Formula; Symmetry; Functional; Result
BiCrPaO6; P-31c; hybrid DFT (HSE06); computed band gap 1.59 eV
monoclinic lanthanum gallium telluride (LaGaTe₂); P2₁/m; r2SCAN+rVV10; "shear modulus 32.9 GPa; Young's modulus 81.2 GPa; Poisson ratio 0.23; density 6.56 g/cm³; hydrostatic bulk modulus 50.2 GPa; universal anisotropy index 0.53"